{"formula": "Al2InN3", "sg": "I-4m2, No. 119", "xc": "PBEsol", "remark": "without LO-TO splitting", "top zone-centre optical mode [cm^-1]": 716}